{"formula": "hexagonal WTaRu6", "sg": "P-6m2", "xc": "HSE", "calculated band gap [eV]": 0.00}